Relaxed structures from a DFT study of these cases:
- interstitial C in NiSi2 (Fm-3m)
- a neutral Ni vacancy in NiSi2 (Fm-3m)
- C trapped at a vacancy of Ni in NiSi2 (Fm-3m)
- a neutral Si vacancy in NiSi2 (Fm-3m)
- C trapped at a vacancy of Si in NiSi2 (Fm-3m)
- C migration by the interstitial mechanism in NiSi2 (Fm-3m)

They can include metastable forms, forms that only their symmetry keeps from distorting, and reference structures, such as a clean host or a free molecule. Many lattices were held, and may come from another functional. Learned potentials proposed many of the starting structures, and made any amorphous part.

A supercell (64 Ni and 127 Si atoms), relaxed in r2SCAN:
191
Lattice="0 10.7692 10.7692 10.7692 0 10.7692 10.7692 10.7692 0" pbc="T T T"
Ni 5.392 5.393 0.001
Ni 8.068 8.069 0.001
Si 4.026 4.028 1.341
Si 6.73 6.731 1.347
Si 9.433 9.434 1.341
Ni 5.381 2.695 2.694
Ni 2.693 5.382 2.694
Ni 8.076 5.387 2.693
Ni 5.386 8.076 2.693
Ni 10.768 8.081 2.692
Ni 8.08 10.768 2.693
Si 12.115 12.116 3.932
Si 4.026 1.343 4.026
Si 1.341 4.027 4.026
Si 4.03 4.032 4.03
Si 6.727 4.037 4.035
Si 4.035 6.728 4.035
Si 6.732 6.733 4.04
Si 9.425 6.735 4.035
Si 6.734 9.426 4.035
Si 9.432 9.433 4.03
Si 12.118 9.436 4.026
Si 9.435 12.119 4.026
Ni 5.392 0.002 5.392
Ni 2.694 2.695 5.381
Ni 8.075 2.694 5.386
Ni 0.001 5.393 5.392
Ni 5.383 5.385 5.384
Ni 10.767 5.387 5.386
Ni 2.693 8.076 5.386
Ni 8.079 8.08 5.383
Ni 13.458 8.07 5.391
Ni 5.386 10.768 5.386
Ni 10.768 10.769 5.382
Ni 8.069 13.46 5.391
Si 6.73 1.348 6.73
Si 4.035 4.036 6.727
Si 6.731 4.04 6.732
Si 9.425 4.036 6.734
Si 1.347 6.731 6.73
Si 4.04 6.733 6.732
Si 6.731 6.732 6.731
Si 9.422 6.733 6.732
Si 12.113 6.732 6.73
Si 4.035 9.426 6.734
Si 6.732 9.423 6.732
Si 9.426 9.427 6.728
Si 12.112 9.425 6.723
Si 14.807 9.423 6.724
Si 6.73 12.114 6.73
Si 9.423 12.113 6.723
Si 12.115 12.116 6.692
Si 14.807 12.119 6.723
Si 9.422 14.808 6.724
Si 12.118 14.808 6.723
Ni 8.068 0.002 8.068
Ni 5.386 2.694 8.075
Ni 10.767 2.694 8.08
Ni 2.693 5.387 8.076
Ni 8.079 5.385 8.079
Ni 13.458 5.392 8.068
Ni 0.001 8.069 8.068
Ni 5.383 8.08 8.079
Ni 10.768 8.077 8.076
Ni 16.153 8.076 8.075
Ni 2.692 10.769 8.081
Ni 8.076 10.769 8.076
Ni 13.46 10.771 8.067
Ni 5.391 13.46 8.068
Ni 10.77 13.461 8.067
Si 9.433 1.342 9.433
Si 6.734 4.036 9.425
Si 9.432 4.031 9.432
Si 12.118 4.028 9.434
Si 4.036 6.735 9.425
Si 6.731 6.733 9.422
Si 9.425 6.729 9.426
Si 12.112 6.724 9.424
Si 14.807 6.725 9.422
Si 1.341 9.434 9.433
Si 4.03 9.433 9.432
Si 6.727 9.427 9.426
Si 9.422 9.423 9.422
Si 12.116 9.421 9.42
Si 14.806 9.425 9.424
Si 17.505 9.423 9.421
Si 4.026 12.12 9.435
Si 6.722 12.113 9.424
Si 9.42 12.117 9.42
Si 12.115 12.116 9.413
Si 14.81 12.114 9.419
Si 17.508 12.119 9.424
Si 6.724 14.808 9.422
Si 9.424 14.807 9.424
Si 12.113 14.811 9.419
Si 14.81 14.81 9.421
Si 9.422 17.506 9.422
Si 12.118 17.509 9.424
Ni 8.081 2.693 10.768
Ni 5.386 5.387 10.768
Ni 10.768 5.383 10.768
Ni 2.693 8.081 10.768
Ni 8.076 8.077 10.768
Ni 13.46 8.068 10.77
Ni 5.381 10.77 10.769
Ni 10.769 10.77 10.769
Ni 16.163 10.77 10.77
Ni 8.067 13.461 10.77
Ni 13.462 13.463 10.767
Ni 10.77 16.164 10.77
Si 12.115 3.933 12.115
Si 9.435 4.027 12.118
Si 6.73 6.731 12.113
Si 9.423 6.724 12.112
Si 12.115 6.693 12.115
Si 14.807 6.724 12.118
Si 4.026 9.436 12.119
Si 6.722 9.425 12.112
Si 9.42 9.421 12.116
Si 12.115 9.414 12.115
Si 14.81 9.42 12.113
Si 17.508 9.425 12.118
Si 3.931 12.117 12.115
Si 6.692 12.116 12.115
Si 9.413 12.116 12.115
Si 12.115 12.116 12.115
Si 14.815 12.115 12.114
Si 17.539 12.115 12.114
Si 20.302 12.116 12.115
Si 6.723 14.808 12.118
Si 9.419 14.811 12.113
Si 12.114 14.816 12.114
Si 14.809 14.81 12.114
Si 17.507 14.807 12.111
Si 9.424 17.509 12.118
Si 12.114 17.539 12.114
Si 14.806 17.508 12.111
Si 12.115 20.303 12.115
Ni 8.068 5.392 13.458
Ni 5.391 8.069 13.458
Ni 10.77 8.068 13.46
Ni 8.067 10.771 13.46
Ni 13.462 10.767 13.462
Ni 10.767 13.463 13.462
Ni 16.161 13.459 13.459
Ni 21.484 13.517 13.515
Ni 13.458 16.162 13.459
Ni 13.515 21.486 13.516
Si 9.422 6.725 14.807
Si 12.118 6.724 14.807
Si 6.724 9.423 14.807
Si 9.424 9.425 14.807
Si 12.113 9.42 14.81
Si 14.81 9.422 14.81
Si 6.723 12.119 14.807
Si 9.419 12.114 14.81
Si 12.114 12.115 14.816
Si 14.809 12.115 14.809
Si 17.507 12.112 14.806
Si 9.421 14.811 14.81
Si 12.114 14.81 14.809
Si 14.806 14.807 14.806
Si 17.504 14.807 14.807
Si 20.176 14.824 14.823
Si 12.111 17.508 14.806
Si 14.807 17.505 14.806
Si 17.499 17.5 14.806
Si 14.823 20.178 14.823
Ni 8.076 8.076 16.153
Ni 10.77 10.771 16.163
Ni 13.458 13.459 16.162
Ni 16.153 16.154 16.153
Si 9.422 9.422 17.505
Si 12.118 9.425 17.509
Si 9.424 12.119 17.508
Si 12.114 12.115 17.539
Si 14.806 12.112 17.507
Si 12.111 14.807 17.507
Si 14.807 14.808 17.504
Si 17.499 14.807 17.499
Si 14.806 17.5 17.499
Si 17.499 17.5 17.499
Si 20.192 17.5 17.499
Si 17.499 20.193 17.499
Ni 18.845 16.154 18.845
Si 14.823 14.825 20.176
Si 17.499 17.5 20.192
Si 20.176 20.177 20.176
Si 12.115 12.117 20.302
Ni 13.515 13.518 21.483
Ni 21.482 21.483 21.482

A supercell (1 C, 64 Ni and 127 Si atoms), relaxed in r2SCAN:
192
Lattice="0 10.7692 10.7692 10.7692 0 10.7692 10.7692 10.7692 0" pbc="T T T"
Ni 2.667 2.647 0.044
Si 6.708 6.709 1.339
Si 9.361 9.398 1.322
Si 4.031 4.013 1.362
Si 1.22 1.313 1.522
C 12.087 10.505 2.453
Ni 2.699 5.374 2.693
Ni 8.058 5.374 2.691
Ni 5.385 8.07 2.689
Si 1.347 3.921 4.037
Si 4.045 4.036 4.045
Si 4.038 6.718 4.037
Si 6.725 6.725 4.039
Si 6.736 9.418 4.037
Si 9.41 9.419 4.046
Si 11.975 9.576 4.024
Si 9.513 12.116 4.041
Si 4.115 1.419 4.112
Si 6.75 4.062 4.061
Si 9.38 6.702 4.056
Ni 13.432 8.127 5.333
Ni 2.766 2.746 5.441
Ni 8.091 2.707 5.401
Ni 5.393 5.396 5.398
Ni 10.775 5.395 5.384
Ni 2.697 8.063 5.386
Ni 8.051 8.058 5.398
Ni 5.393 10.768 5.384
Ni 10.774 16.144 5.389
Ni 5.464 0.01 5.452
Ni 10.665 10.727 5.483
Si 12.114 12.112 6.614
Si 6.733 4.046 6.739
Si 9.442 4.047 6.74
Si 1.344 6.719 6.731
Si 4.042 6.73 6.743
Si 6.724 6.731 6.748
Si 9.429 6.738 6.732
Si 12.121 6.759 6.709
Si 4.042 9.418 6.736
Si 6.731 9.423 6.737
Si 14.8 9.439 6.703
Si 12.104 9.457 6.713
Si 6.727 12.118 6.736
Si 9.414 12.131 6.728
Si 14.815 12.121 6.73
Si 9.43 14.795 6.719
Si 12.13 14.792 6.716
Si 6.751 1.367 6.756
Si 4.053 4.062 6.757
Si 9.39 9.395 6.756
Ni 5.394 2.704 8.091
Ni 10.776 2.691 8.088
Ni 8.087 5.388 8.082
Ni 13.45 5.382 8.069
Ni 5.387 8.079 8.092
Ni 10.776 8.072 8.083
Ni 2.697 10.764 8.079
Ni 8.074 10.773 8.077
Ni 13.468 10.769 8.067
Ni 18.831 10.767 8.069
Ni 10.774 13.465 8.067
Ni 13.46 16.167 8.092
Ni 10.768 18.839 8.076
Si 9.386 1.362 9.399
Si 9.43 4.038 9.432
Si 12.122 4.019 9.449
Si 6.726 4.053 9.426
Si 4.034 6.741 9.436
Si 6.739 6.734 9.428
Si 9.438 6.73 9.424
Si 12.115 6.728 9.42
Si 14.798 6.72 9.411
Si 1.339 9.435 9.408
Si 4.048 9.432 9.44
Si 6.755 9.421 9.413
Si 9.428 9.426 9.411
Si 12.123 9.424 9.411
Si 14.802 9.423 9.411
Si 17.477 9.416 9.401
Si 4.031 12.107 9.443
Si 6.75 12.127 9.402
Si 9.431 12.118 9.405
Si 12.119 12.118 9.379
Si 14.807 12.113 9.411
Si 17.496 12.115 9.42
Si 6.725 14.803 9.417
Si 9.431 14.807 9.406
Si 12.112 14.806 9.412
Si 14.811 14.819 9.424
Si 9.417 17.49 9.414
Si 12.117 17.503 9.427
Ni 5.452 10.78 10.725
Ni 8.054 2.703 10.753
Ni 5.388 5.398 10.773
Ni 10.777 5.39 10.765
Ni 2.693 8.081 10.775
Ni 8.092 8.074 10.767
Ni 13.467 8.071 10.764
Ni 10.773 10.772 10.757
Ni 16.154 10.765 10.763
Ni 8.089 13.469 10.754
Ni 13.466 13.461 10.756
Ni 10.767 16.152 10.761
Si 11.865 20.018 11.946
Si 12.105 4.016 12.149
Si 9.395 4.06 12.089
Si 6.755 6.721 12.115
Si 9.429 6.718 12.118
Si 12.123 6.717 12.117
Si 14.802 6.719 12.116
Si 4.132 9.406 12.095
Si 6.737 9.419 12.11
Si 9.428 9.426 12.119
Si 12.117 9.416 12.109
Si 14.806 9.418 12.111
Si 17.492 9.416 12.109
Si 6.745 12.136 12.111
Si 9.423 12.116 12.11
Si 12.117 12.118 12.104
Si 14.811 12.115 12.11
Si 17.506 12.113 12.111
Si 20.185 12.12 12.114
Si 4.149 12.171 12.101
Si 6.748 14.822 12.098
Si 9.418 14.813 12.112
Si 12.116 14.805 12.108
Si 14.811 14.812 12.112
Si 17.503 14.812 12.117
Si 9.364 17.457 12.088
Si 12.105 17.483 12.128
Si 14.817 17.516 12.126
Ni 10.671 2.784 13.422
Ni 5.45 8.035 13.472
Ni 10.774 8.065 13.465
Ni 3.154 10.825 13.497
Ni 8.067 10.774 13.466
Ni 13.462 10.766 13.459
Ni 18.839 10.76 13.453
Ni 5.464 13.529 13.471
Ni 10.765 13.466 13.459
Ni 16.163 13.46 13.461
Ni 13.466 16.155 13.458
Ni 18.846 16.153 13.465
Ni 10.654 18.731 13.453
Si 9.431 6.712 14.811
Si 12.119 6.686 14.811
Si 6.744 9.42 14.828
Si 9.423 9.418 14.808
Si 12.118 9.411 14.811
Si 14.81 9.417 14.808
Si 6.731 12.133 14.825
Si 9.422 12.118 14.811
Si 12.114 12.114 14.806
Si 14.816 12.113 14.806
Si 17.538 12.113 14.806
Si 9.424 14.819 14.808
Si 12.116 14.82 14.807
Si 14.807 14.81 14.805
Si 17.497 14.813 14.81
Si 20.185 14.802 14.823
Si 12.1 17.541 14.781
Si 14.799 17.522 14.798
Si 17.519 17.481 14.818
Si 14.913 20.191 14.853
Ni 10.766 10.767 16.159
Ni 13.461 13.458 16.151
Ni 18.821 13.473 16.165
Ni 16.135 16.165 16.151
Ni 18.858 18.832 16.161
Si 9.419 9.419 17.506
Si 12.117 9.416 17.498
Si 9.425 12.115 17.512
Si 12.117 12.114 17.513
Si 14.807 12.113 17.502
Si 12.11 14.807 17.499
Si 14.8 14.809 17.5
Si 17.476 14.81 17.5
Si 14.771 17.515 17.474
Si 17.495 17.494 17.494
Si 20.201 17.484 17.5
Si 17.518 20.176 17.514
Ni 18.84 16.144 18.836
Ni 16.129 18.839 18.821
Ni 16.135 13.461 18.856
Si 12.103 12.09 20.236
Si 14.772 14.787 20.202
Si 17.464 17.478 20.169
Si 20.137 20.167 20.154
Ni 21.434 21.53 21.431
Ni 16.129 16.13 21.531
Ni 18.798 18.815 21.506

A supercell (1 C, 64 Ni and 127 Si atoms), relaxed in r2SCAN:
192
Lattice="0 10.7692 10.7692 10.7692 0 10.7692 10.7692 10.7692 0" pbc="T T T"
Ni 2.823 2.823 0.002
Ni 5.387 5.387 0.003
Si 9.527 9.528 1.125
Ni 1.268 1.268 1.269
Si 4.075 4.075 1.39
Si 6.72 6.72 1.356
Ni 5.419 2.727 2.727
Ni 2.727 5.419 2.727
Ni 8.1 5.412 2.695
Ni 5.412 8.1 2.695
Ni 2.824 0.002 2.824
Ni 0.002 2.824 2.824
Si 6.748 6.748 4.046
Si 9.451 6.787 4.006
Si 9.441 9.441 4.014
Si 12.143 9.443 4.024
Si 6.786 9.451 4.005
Si 9.443 12.143 4.024
Si 12.145 12.145 3.954
Si 4.076 1.39 4.076
Si 1.39 4.076 4.076
Si 4.062 4.062 4.062
Si 6.769 4.066 4.066
Si 4.065 6.769 4.066
Ni 5.388 0.003 5.388
Ni 2.727 2.727 5.419
Ni 8.1 2.695 5.412
Ni 0.003 5.388 5.388
Ni 5.405 5.405 5.405
Ni 10.768 5.384 5.385
Ni 2.694 8.1 5.412
Ni 8.092 8.092 5.388
Ni 5.384 10.769 5.385
Ni 10.779 10.779 5.365
Si 6.721 1.356 6.721
Si 6.748 4.046 6.748
Si 1.356 6.72 6.721
Si 4.046 6.748 6.748
Si 9.426 6.734 6.734
Si 12.11 6.727 6.727
Si 6.734 9.426 6.734
Si 9.434 9.435 6.723
Si 12.112 9.424 6.712
Si 14.793 9.418 6.709
Si 6.726 12.11 6.727
Si 9.424 12.112 6.712
Si 12.123 12.123 6.692
Si 14.827 12.124 6.74
Si 9.418 14.793 6.709
Si 12.124 14.827 6.74
Si 9.451 4.005 6.787
Si 4.066 4.065 6.769
Si 6.751 6.751 6.751
Si 4.005 9.451 6.787
Ni 5.412 2.694 8.1
Ni 2.695 5.412 8.1
Ni 8.092 5.388 8.092
Ni 5.388 8.092 8.092
Ni 10.775 8.078 8.078
Ni 8.078 10.775 8.078
Ni 13.461 10.77 8.058
Ni 10.769 13.461 8.058
Si 9.441 4.014 9.441
Si 12.143 4.024 9.444
Si 6.734 6.734 9.427
Si 9.434 6.723 9.435
Si 12.112 6.712 9.424
Si 14.793 6.709 9.418
Si 4.014 9.441 9.441
Si 6.723 9.434 9.435
Si 9.42 9.42 9.42
Si 12.117 9.421 9.421
Si 14.785 9.414 9.414
Si 17.427 9.396 9.396
Si 4.024 12.143 9.444
Si 6.712 12.112 9.424
Si 9.421 12.117 9.421
Si 12.113 12.113 9.407
Si 14.814 12.115 9.417
Si 17.545 12.082 9.421
Si 6.709 14.793 9.418
Si 9.413 14.785 9.414
Si 12.114 14.814 9.417
Si 14.811 14.81 9.426
Si 9.396 17.427 9.396
Si 12.082 17.545 9.421
Si 9.528 1.125 9.528
Si 6.786 4.005 9.451
Si 4.006 6.786 9.451
Si 1.125 9.527 9.528
Ni 5.384 5.384 10.769
Ni 10.779 5.365 10.779
Ni 8.078 8.078 10.775
Ni 13.461 8.058 10.77
Ni 5.365 10.779 10.78
Ni 10.766 10.766 10.766
Ni 16.143 10.758 10.758
Ni 18.943 13.366 10.782
Ni 8.058 13.461 10.77
Ni 13.455 13.455 10.762
Ni 10.757 16.143 10.758
Ni 13.366 18.942 10.782
Si 9.443 4.025 12.143
Si 12.145 3.954 12.145
Si 6.727 6.727 12.11
Si 9.424 6.712 12.112
Si 12.123 6.692 12.123
Si 14.827 6.74 12.124
Si 4.024 9.443 12.143
Si 6.712 9.424 12.112
Si 9.421 9.421 12.117
Si 12.113 9.407 12.113
Si 14.814 9.417 12.115
Si 17.545 9.421 12.082
Si 3.954 12.145 12.145
Si 6.692 12.123 12.123
Si 9.407 12.113 12.113
Si 12.11 12.11 12.11
Si 14.812 12.107 12.107
Si 17.519 12.101 12.101
Si 6.74 14.827 12.124
Si 9.416 14.813 12.115
Si 12.107 14.812 12.107
Si 14.803 14.803 12.109
Si 17.53 14.766 12.092
Si 9.421 17.545 12.082
Si 12.1 17.519 12.101
Si 14.766 17.529 12.092
Si 20.484 12.17 12.17
Si 12.17 20.483 12.17
Ni 18.943 10.782 13.366
Ni 16.157 13.447 13.447
Ni 18.832 16.142 13.445
Ni 13.447 16.157 13.448
Ni 16.142 18.832 13.445
Ni 10.781 18.943 13.366
Ni 10.769 8.058 13.461
Ni 8.058 10.769 13.461
Ni 13.454 10.762 13.455
Ni 10.762 13.454 13.455
Si 9.418 6.709 14.793
Si 12.124 6.74 14.827
Si 6.709 9.418 14.794
Si 9.414 9.414 14.785
Si 12.114 9.417 14.814
Si 14.81 9.426 14.811
Si 6.74 12.124 14.827
Si 9.417 12.114 14.814
Si 12.107 12.107 14.812
Si 14.803 12.109 14.803
Si 17.53 12.091 14.766
Si 9.426 14.811 14.81
Si 12.109 14.803 14.803
Si 14.789 14.789 14.789
Si 17.492 14.796 14.796
Si 20.169 14.838 14.838
Si 12.091 17.53 14.766
Si 14.795 17.492 14.796
Si 17.473 17.473 14.775
Si 14.838 20.169 14.838
Ni 10.757 10.757 16.143
Ni 18.832 13.445 16.142
Ni 16.137 16.137 16.137
Ni 13.445 18.833 16.142
Ni 18.816 18.816 16.111
Ni 13.447 13.447 16.157
Si 9.396 9.396 17.428
Si 12.082 9.421 17.545
Si 9.421 12.082 17.545
Si 12.1 12.1 17.519
Si 14.766 12.091 17.53
Si 12.091 14.766 17.53
Si 14.795 14.795 17.493
Si 17.473 14.774 17.473
Si 14.774 17.473 17.473
Si 17.479 17.479 17.479
Si 20.155 17.451 17.451
Si 17.451 20.155 17.452
Ni 16.142 13.445 18.833
Ni 13.445 16.142 18.833
Ni 18.816 16.111 18.816
Ni 16.111 18.816 18.816
Ni 21.5 18.76 18.76
Ni 18.76 21.5 18.76
Ni 13.365 10.781 18.943
Ni 10.781 13.365 18.943
Si 19.889 19.889 19.889
Si 14.838 14.838 20.169
Si 17.451 17.451 20.154
Si 12.17 12.17 20.484
C 20.936 20.935 20.936
Ni 18.759 18.759 21.5
